DFT results

r2SCAN+rVV10 predicts that a single Ta adatom on Cu(111) under 3% of biaxial tension has a distance to the nearest Cu atom (at its lowest site) of 2.39 Å, a height above the clean surface's outermost atom (at its lowest site) of 1.73 Å, a Bader charge (at its lowest site) of 0.65 e and a magnitude of its Hirshfeld spin moment (at its lowest site) of 1.93 μB.